First-principles data

## InGaZnO4 in the amorphous phase, Zn atom (bonded to 5 O; 3.24 Å from the defect) at interstitial H (charge -1; as a hydroxyl; nearest metals Ga at 2.4 Å, Ga at 2.5 Å, Ga at 2.7 Å, In at 2.8 Å and Ga at 2.9 Å)
r²SCAN results
remark: such values missed their lab check; a learned potential made the glass; it may ionize in a larger cell; metals trap two of the electrons, and in HSE06 such forms are almost never as stable as charge +1
QCC C_Q for Zn-67: 10.6 MHz
EFG asymmetry parameter η: 0.20